Computed values

Formula	Symmetry	Functional	Remark	Energy of mixing from BaSnO3 and CaSnO3 in the Pm-3m structure [meV/atom]
BaCaSn₂O₆	#225	MACE-MPA-0 (machine-learned potential)	doubtful: the cell and its end members may not have kept one structure	10.81